First-principles data

* aluminum nitride (AlN), Ge-Ge pair (GeAl–GeAl), charge -1, spin 1/2, about Cs symmetry, nucleus: Ge with 4 N at 1.88 to 2.01 Å, part of the defect and with the most spin: r²SCAN on HSE06 geometries (remark: this charge is never the stable one) CQ(⁷³Ge) -33.6 MHz, site spin magnetisation (Voronoi-cell integration) 0.284 electrons